Computed values

We ran optB88-vdW//rev-vdW-DF2 on HCOOH adsorbed on Ru(0001) precovered with 1.3 (Cp) per nm² (1.59 nm² cell) (remark: the same calculation in rev-vdW-DF2 missed its lab check on clean surfaces; the clean surface's cell may differ in width) and found that its adsorption energy difference from the bare surface (positive if weaker) is -0.01 eV.
We ran DFT-HSE06 on N on O's site next to Ti on In's site in bixbyite In2O3 (Ia-3) (charge +3, spin 1/2, on the In site with 6 O at a mean 2.19 Å, about C1 symmetry, nucleus: N with 1 O at 1.34 Å, 1 Ti at 1.97 Å and 1 In at 2.52 Å, part of the defect and with the most spin) and found that its principal component of A(¹⁴N) with the smallest absolute value is -7.85 MHz, its principal component of A(¹⁴N) with the second-largest magnitude is -12.6 MHz, its largest-magnitude principal component of the nitrogen-14 hyperfine interaction is 86.9 MHz and its core-polarization contribution to the ¹⁴N isotropic hyperfine coupling constant is -33.2 MHz.
When the band of the antisymmetric Si-C stretch of CH3 bonded to Si (mixed with the rock of CH3 bonded to Si; 2 modes per cell) at the reacting site after the step SiMe3(NMe2) → SiMe3* + NMe2* on bare (111)-oriented Al (1.1 nm² cell) is calculated with r²SCAN+rVV10 (remark: the product may have lower forms), the average length of the stretching bonds is 1.884 Å, the bond-projected interatomic force constant in Cartesian coordinates is 13.3 eV/Å² and the assigned motion's contribution to the vibrational band is 54 %.
When the Zn-doped Σ3 (112)[1-10] symmetric tilt grain boundary of fcc Ir (1.38 solute atoms per nm²) is calculated with DFT-r2SCAN (remark: this method missed its lab check), the energy change on moving the solute from its most stable bulk Ir site to the most stable segregation site (negative if bound) is -0.16 eV.
When an O atom (bonded to 4 In; 3.36 Å from the defect) at interstitial H (charge -1; as a hydroxyl; nearest metals In at 2.5 Å, In at 2.5 Å, In at 2.6 Å, In at 2.9 Å and In at 2.9 Å) in a-InZnO (In:Zn = 5:1) is calculated with DFT-r2SCAN (remark: such values missed their lab check; a learned potential made the glass; the structure isn't a minimum in HSE06; it may ionize in a larger cell; metals trap two of the electrons, and in HSE06 such forms are almost never as stable as charge +1; includes a lasting rearrangement of the glass), the ¹⁷O quadrupole coupling C_Q (eQV_zz/h) is 2.63 MHz and the η_Q is 0.53.
When a pair made of aluminum on the hafnium site and tungsten on the hafnium site in monoclinic HfO2 (charge 0, spin 1/2, about C1 symmetry, nucleus: W with 7 O at 1.93 to 2.20 Å, part of the defect and with the most spin) is calculated with r²SCAN on HSE06 geometries, the spin density integrated over the atom's Voronoi cell is 0.727 electrons.
We ran DFT-r2SCAN on a pair made of oxygen on the arsenic site and silicon on the gallium site in zincblende GaAs (charge 0, Cs symmetry, local vibrational mode: the 4th highest of 4) and found that its displacement angle θ relative to ⟨111⟩ (defect Si) is 6 deg.
When substitutional Cr on the Ta site at the 1/2⟨111⟩ 71° mixed dislocation in Ta (#229) (Burgers vector 1/2⟨111⟩, line along ⟨111⟩, glide plane (110), one defect per 8.5 Å of line) is calculated with DFT-PBEsol, the shortest bond length of Cr at the dislocation core is 2.42 Å, the Löwdin atomic charge of Cr at the dislocation core is 0.33 e, the separation between the most favourable binding site and the centre of the dislocation core is 1.4 Å and the Voronoi excess volume of its most favourable core site before segregation is -4.4 %.
When a vacancy of S in zinc-blende ZnS (F-43m) (net spin 1 μB at charge +1 and 0 μB at charge 0) is calculated with HISS (remark: one charge is never the lowest (negative U); this method missed its lab check), the (1+/0) defect level above the top of the valence band is 1.70 eV and the (1+/0) defect level below the bottom of the conduction band is 2.22 eV.
When the substitutional-interstitial W-H pair (W on the Mo site) in Mo (#229) (108-site supercell, 1.84 Å apart, sharing 2 host neighbours, H beside 3 Mo) is calculated with RPBE on rescaled r²SCAN geometries (remark: not checked against measurements), the binding energy of the complex (positive if association is favoured) is -0.070 eV.
When Mg in place of Al paired with a vacancy of N at the 180° domain wall on (11-20) in wurtzite AlN (the armchair inversion boundary, charge +2, defect at (0.333, 0.667, 0) and (-0.333, 0.333, 0) of the non-polar parent's cell, one defect per 107 Å² of wall) is calculated with r²SCAN+rVV10, the distance from Mg to its nearest bonded neighbor at the lowest-energy domain-wall site is 1.95 Å, the net Bader charge of Mg at its preferred position at the wall is 1.66 e, the minimum Mg bond length in the lower-energy domain is 1.95 Å and the Bader charge of Mg in its preferred domain is 1.66 e.
We ran LAK on r²SCAN geometries on a Ga atom (bonded to 4 O; 3.66 Å from the defect) at an O vacancy with two H 3.4 and 5.8 Å away (charge +2; as one H on metal and a hydroxyl; the missing O was bonded to 2 Ga and 1 Zn; the metals nearest to the vacant site are Ga at 1.7 Å, Ga at 2.0 Å, Zn at 2.2 Å, Ga at 3.3 Å and Zn at 3.4 Å) in a-GaZnO (Ga:Zn = 2:1) (remark: such values missed their lab check; a learned potential made the glass; includes a lasting rearrangement of the glass) and found that its ⁷¹Ga quadrupolar coupling constant C_Q is 20.3 MHz.
We ran rev-vdW-DF2 on the band of the O-H stretch of hydrogen-bonded OH bonded to Si (one mode per cell) at the reacting site after the step O-H* + O-HfI3* → (O)2HfI2* + HI (earlier: HfI4 binds at O-H and loses I as HI) on a-SiO2 terminated by OH at an areal density of 4.1 nm⁻² (1.5 nm² cell) (remark: not checked against measurements; one small patch, and a learned potential made the glass; the product may have lower forms) and found that its I_IR per cell (E ⊥ surface) is 1.2 km/mol.
We ran rev-vdW-DF2 on AlH(CH3O) adsorbed on Al-terminated D023-ZrAl3(110) and found that its Al–H bond length in the adsorbate is 1.60 Å.
We ran LAK on r²SCAN geometries on an In atom (bonded to 5 O; to 6 O without the defect; 3.96 Å from the defect) at an O vacancy (charge +2; the missing O was bonded to 2 In and 1 Ga; nearest metals In at 2.2 Å, In at 2.2 Å, Ga at 2.9 Å, In at 3.1 Å and Ga at 3.2 Å) in amorphous In-Ga oxide (In:Ga = 2:1) (remark: such values missed their lab check, which had only other elements; a learned potential made the glass) and found that its ¹¹⁵In quadrupole coupling C_Q (eQV_zz/h) is 247 MHz.
We ran PBEsol ΔSCF on r²SCAN+rVV10 geometries on a C atom (bonded to 3 H and C; 3.5 Å above the adsorbate-free surface's top heavy atom; one of 3 alike) of intact adsorbed SiH2(NEt2)2 on β-Si3N4 (0001) surface without adsorbates (coverage 0.67 per nm²) (remark: not checked against measurements; the surface is metastable, as it has a lower form; partly dissociated, with a bond stretched by over 18%; at best metastable, as a reacted form is lower) and found that its core-level C 1s binding-energy shift relative to C bonded to 3 H and C in gaseous SiH2(NEt2)2 is 0.57 eV.